compound; space group; case; theory; result
tetragonal NiCoAl₄; #97; -; DFT-r2SCAN; average volume per atom 13.7 Å³ per atom
trigonal InSc₂N₃; #164; (101̄0)-oriented surface, 11.2 Å thin film; PET-OMAD-S (machine-learned potential); E_surf 2.91 J/m^2